Q: What does ωB97M-V//ωB97X-D3(BJ) give for an intermediate in the gas-phase formation of RhH(GeH3)Cl3 from RhCl3 and GeH4 via oxidative addition (singlet, with both the reactant and the product bonds) (remark: not checked against measurements; a ground state's spin is unsure)?
A: The enthalpy at 298 K relative to the separated reactants is -53.4 kJ/mol.

Task: estimate the PW6B95-D3(BJ)//ωB97X-D3(BJ) result for the reactant complex of the gas-phase ligand exchange Mo((CH3)3CN)2(N(CH3)2)2 + SiH2Cl2 → Mo((CH3)3CN)2(N(CH3)2)Cl + SiH2ClN(CH3)2 (total electron spin 0) (remark: not checked against measurements).
Answer: enthalpy at 298 K relative to the separated reactants -39.5 kJ/mol

Q: What does r2SCAN-D4//ωB97X-D3(BJ) give for an intermediate of the gas-phase ligand exchange Ni(tmeda)Cl2 + AlI3 → Ni(tmeda)ClI + AlClI2 (triplet, with both the old and the new bonds; tmeda: tetramethylethylenediamine) (remark: not checked against measurements)?
A: The enthalpy at 298 K relative to the separated reactants is -130.5 kJ/mol.

Q: What does PBE0-D3(BJ)//ωB97X-D3(BJ) give for the pre-reactive complex for gas-phase oxygen atom transfer, RhCl(PF3)2 + N2O -> RhOCl(PF3)2 + N2 (total electron spin 0) (remark: not checked against measurements)?
A: The enthalpy at 298 K relative to the separated reactants is -46.0 kJ/mol.

Q: What does r2SCAN-D4//ωB97X-D3(BJ) give for the reactant adduct in the vapor-phase protolysis step Ti(CH3O)3I + CH3OH → Ti(CH3O)4 + HI (total electron spin 0) (remark: not checked against measurements)?
A: The enthalpy at 298 K relative to the separated reactants is -45.5 kJ/mol.

Q: What does r2SCAN-D4//ωB97X-D3(BJ) give for the reactant adduct in the vapor-phase protolysis step In(OH)F2 + H2O → In(OH)2F + HF (total electron spin 0) (remark: not checked against measurements)?
A: The enthalpy at 298 K relative to the separated reactants is -89.3 kJ/mol.

Task: estimate the ωB97M-V//ωB97X-D3(BJ) result for the product complex of the gas-phase protolysis Rh(MeCp)(chd) + N2H4 → Rh(NH2NH)(chd) + MeCpH (singlet; MeCpH: 1-methylcyclopentadiene, chd: 1,3-cyclohexadiene) (remark: not checked against measurements).
Answer: enthalpy at 298 K relative to the separated reactants 98.6 kJ/mol

Q: What does PW6B95-D3(BJ)//ωB97X-D3(BJ) give for the product complex of the gas-phase protolysis MnCp2 + PH3 → Mn(PH2)Cp + CpH (sextet) (remark: not checked against measurements; a ground state's spin is unsure)?
A: The enthalpy at 298 K relative to the separated reactants is 42.5 kJ/mol.

Task: estimate the ωB97M-V//ωB97X-D3(BJ) result for the product complex of the gas-phase silylation Pt(acac)2 + SiHCl3 → Pt(SiCl3)(acac) + Hacac (singlet; Hacac: acetylacetone (enol), acac: acetylacetonate) (remark: not checked against measurements).
Answer: enthalpy at 298 K relative to the separated reactants -85.0 kJ/mol

Q: What does ωB97M-V//ωB97X-D3(BJ) give for the reactant complex of the gas-phase protolysis Pt(CH3O)(CH3)(cod) + CH3OH → Pt(CH3O)2(cod) + CH4 (singlet; cod: 1,5-cyclooctadiene) (remark: not checked against measurements)?
A: The enthalpy at 298 K relative to the separated reactants is -43.1 kJ/mol.

Q: What does PBE0-D3(BJ)//ωB97X-D3(BJ) give for the product complex of the gas-phase silylation Cu(hfac)(cod) + SiH4 → Cu(SiH3)(cod) + Hhfac (singlet; Hhfac: hexafluoroacetylacetone (enol), cod: 1,5-cyclooctadiene, hfac: hexafluoroacetylacetonate) (remark: not checked against measurements)?
A: The enthalpy at 298 K relative to the separated reactants is 82.0 kJ/mol.

Q: What does PBE0-D3(BJ)//ωB97X-D3(BJ) give for the reactant complex of the gas-phase oxidative addition IrCl3 + CH3CH2I → Ir(C2H5)Cl3I (triplet) (remark: not checked against measurements; strong spin-orbit coupling is left out)?
A: The enthalpy at 298 K relative to the separated reactants is -112.7 kJ/mol.

Task: estimate the PBE0-D3(BJ)//ωB97X-D3(BJ) result for the product complex of the gas-phase ligand exchange TaH(CH3)3Cl + SiH4 → TaH2(CH3)3 + SiH3Cl (singlet) (remark: not checked against measurements).
Answer: enthalpy at 298 K relative to the separated reactants -4.8 kJ/mol

Q: What does PW6B95-D3(BJ)//ωB97X-D3(BJ) give for the reactant complex of the gas-phase protolysis Rh(Me-amd)(CO)2 + N2H4 → Rh(NH2NH)(CO)2 + HMe-amd (singlet; HMe-amd: N,N'-dimethylacetamidine, Me-amd: N,N'-dimethylacetamidinate) (remark: not checked against measurements)?
A: The enthalpy at 298 K relative to the separated reactants is -15.4 kJ/mol.

Q: What does PBE0-D3(BJ)//ωB97X-D3(BJ) give for the product complex of the gas-phase protolysis Ni(Me-amd)2 + HCOOH → Ni(Me-amd)(HCOO) + HMe-amd (singlet; HMe-amd: N,N'-dimethylacetamidine, Me-amd: N,N'-dimethylacetamidinate) (remark: not checked against measurements)?
A: The enthalpy at 298 K relative to the separated reactants is -116.7 kJ/mol.

Task: estimate the r2SCAN-D4//ωB97X-D3(BJ) result for the product complex of the vapor-phase ligand redistribution WH2F4 + BH3 → WH3F3 + BH2F (total electron spin 0) (remark: not checked against measurements).
Answer: enthalpy at 298 K relative to the separated reactants -125.7 kJ/mol